Computed values

Rh2AgS4 (space group Fd-3m) | r2SCAN | weight loss as sulfur in the first decomposition step: 3.6 %